crystal  symmetry  theory  volume per atom [A^3/atom]
rhombohedral CsScHf₃Zr₈N₁₆  R3m, rhombohedral  r2SCAN  16.6